DFT results

a bilayer of GaSe-type Ga2SSe (Se-Ga-Ga-S from the bottom) on GaS in AbbA CbbC stacking, sites lettered from the bottom, anions in capitals, strained to a common lattice by rev-vdW-DF2 with spin-orbit coupling (remark: not checked against measurements) → valence band maximum with respect to the top-side vacuum level, at 0.17 of the Γ→K distance -6.162 eV, layer 1 character of the valence-band maximum (bottom layer = 1) 36 %, layer 2 character of the valence-band maximum (bottom layer = 1) 64 %, E_C(Γ) − E_vac,top -4.459 eV, CBM weight on layer 1 from the bottom 84 %, CBM weight on layer 2 from the bottom 16 %
the reaction AlH2Cl* → AlH2* + Cl* on Al/Cu-terminated η2-CuAl(001) (axes b < c < a) by optB88-vdW//rev-vdW-DF2 (remark: the same calculation in rev-vdW-DF2 missed its lab check) → activation energy from the adsorbed reactant 0.24 eV, E_TS − E(gas-phase reactant) -1.88 eV